Calculated properties

Within ωB97M-V/SMD//B3LYP-D4, the second transition state in the aqueous oxidation of the Si-As bond of SiF3-AsH2 (a cluster model of arsenic-doped silicon) by peracetic acid (3 further explicit waters, etchant at 1 mol/L, multistep oxidation; at this point: As-O forms, Si-As breaks, O-O breaks and H transfer) is found to have a Si-As Wiberg bond order (bond to the leaving group) of 0.72, an intrinsic atomic orbital charge on the central Si of 1.77 e and an intrinsic atomic orbital charge on the leaving As of -0.06 e.